Simulation summary

r2SCAN meta-GGA run on orthorhombic Ti6Nb2MoNi3 in Cmmm finished: average distance d_avg from Mo to the 14 nearest atoms = 2.895 angstrom
r2SCAN meta-GGA run on orthorhombic W2Cr3Mo in Amm2 finished: average distance d_avg from Mo to the 14 nearest atoms = 2.785 angstrom
r2SCAN meta-GGA run on orthorhombic Ti6NbMo2Ni3 in Cmmm finished: average distance d_avg from Mo to the 14 nearest atoms = 2.868 angstrom
r2SCAN meta-GGA run on NbMo2W in Ama2 finished: average distance d_avg from Mo to the 14 nearest atoms = 2.958 angstrom